Computed values

Compound	Symmetry	System	Theory	Result
Cd4SSe2Te	P3m1	-	GLLB-SC	hole mass (harmonic mean over directions) 0.275 m_e
tetragonal Mo1 O12 W3	I4mm	-2.4% uniaxial deformation along [110]	r2SCAN meta-GGA	mean electron effective mass 0.27 electron masses
In2AlGaO6	R3	-3% biaxial strain in the (0001) plane	PET-MAD-S 1.6 (machine-learned potential)	volume 10.2 Å³ per atom
rhombohedral Mg1 O2 Zn1	R3m	ε_biax = +1% in the (0001) plane	DFT (PBE)	lattice constant a 3.303 Å; lattice constant c 15.80 Å; density 4.060 g/cm³; mean distance to the nearest neighbour 1.998 Å; shortest distance from O to its first shell of neighbours 1.996 Å; longest distance from O to its first shell of neighbours 2.022 Å
Hf2Ti2CrC5	R-3m	+1% biaxial strain in the (0001) plane	DFT (PBEsol)	energy relative to the unstrained cell 3.551 meV/atom; mean in-plane stress, positive in tension 5.491 GPa
monoclinic Ge1 N4 Si2	P21/m	ε_biax = +1.2% in the (100) plane	DFT (PBEsol)	longest distance from Si to its first shell of neighbours 1.767 Å; strain normal to the (100) plane -0.922 %
trigonal As1 Bi5 Se3 Te3	P3m1	ε_biax = +1% in the (0001) plane	PBE+D3(BJ)	volume 30.0 Å³ per atom
PbCdSSe	P3m1	-	DFT (PBEsol)	formation energy -0.42 eV per atom